First-principles data

Within r2SCAN, La7Bi (space group #225) is found to have a K0 of 32 GPa.
Within r2SCAN, Pd5Se4 (space group #14) is found to have a K0 of 110 GPa.
Within r2SCAN+rVV10, AgIn3Sn2Se8 (space group R3m) is found to have a K0 of 54 GPa.
CrMn4Ga (space group #12) was studied in r2SCAN, where its K0 equals 86 GPa.
Ba5Bi2O2 (space group #123) was studied in r2SCAN+rVV10, where its K0 equals 40 GPa.
Within r2SCAN, terbium metal (Tb) (space group #194) is found to have a K0 of 39 GPa. Measurements on Tb (α, hcp, P63/mmc) find a bulk modulus of 39.9 GPa (isothermal).
Within r2SCAN, YRh5As2 (space group Immm) is found to have a K0 of 186 GPa.
Within r2SCAN, LaCo4Ge6 (space group #121) is found to have a K0 of 137 GPa.